rev-vdW-DF2 run on α-cristobalite SiO2(101) with 4.9 single silanols per nm², band of the antisymmetric Si-O stretch of O bonded to Mg and two Si (one mode per cell) at the reacting site after the step Mg-O-H* + HfCl4 → Mg-O-HfCl3* + HCl (earlier: MgCp2 binds at O-H and loses Cp as CpH, then H2O replaces the grafted group's Cp with OH, releasing CpH), 1.6 nm² cell (remark: the product may have lower forms) finished: d_avg of the bonds involved in the stretching mode = 1.666 Å